DFT results

At the r2SCAN level, a Se dopant on an O site (site 6 of 8) in triclinic V₃GaO₈ (space group P1) (substituted fraction x = 1/24) shows a unit-cell parameter a of 3.691 Å, a length of lattice vector b of 6.275 Å, a lattice parameter c of 6.751 Å, an average distance from the dopant site to its 3 nearest neighbors of 2.398 Å and a relative change in volume per atom of 6.032 %.

According to PBEsol, Sb substituting for Te in MgCd3Te4 (space group P-43m) (1 in 16) (remark: doubtful) has a total magnetic moment per cell of 0.153 μB and a largest atomic spin magnetic moment of 0.026 μB.

According to PBEsol, a neutral Zr-site vacancy in cubic MgZrAuAg (space group F4̄3m) (32-atom supercell, elemental reference states) has an E_form of 1.85 eV.

At the PET-OMat-S (machine-learned potential) level, the (101̄0) hexagonal Mg₃Y₃Zn₂Al surface (space group P6̄2m) (thickness t = 19.7 Å) shows a γ_surf of 1.12 J/m^2.

At the r2SCAN level, tetragonal HfZrSn₂S₈ (space group I4̄m2) shows a computed minimum vertical band gap of 1.433 eV.

At the optB88-vdW level, a Zr dopant on a Ta site (site 1 of 2) in 6R-tantalum(IV) selenide (substituted fraction x = 1/8) (remark: doubtful: the cells may differ in a second way, such as a distortion that only some of them made, so their differences needn't come from the stated change) shows an average DOS within approximately ±0.4 eV of the Fermi level of 0.503 states/eV per atom.

According to HSE06, CsClF2 (space group Pnnm) has a formation enthalpy of -1.71 eV atom⁻¹.

At the LDA level, monoclinic CuAg₃Au₄O₈ (space group Pm) (remark: doubtful: it includes the strain energy of another functional's geometry) shows a formation enthalpy of -0.24 eV atom⁻¹.

According to r²SCAN+SOC, the (1 0 1) tetragonal TiTa₄Mo₅ surface (space group P4/mmm) (thickness t = 9.4 Å) has a WF of 3.88 eV.

At the PBEsol level, orthorhombic VW₂Si₆ (space group Immm) shows an average DOS within approximately ±0.2 eV of the Fermi level of 0.303 states/eV per atom.

At the rVV10 level, monoclinic Sb₂OSSe (space group C2/m) shows an electron band mass of 0.27 m_e.

According to LDA, the (0 1 0) monoclinic Mg₂CdZnSe₄ surface (space group Cm) (thickness t = 10.4 Å) has a CBM depth below vacuum of 4.11 eV.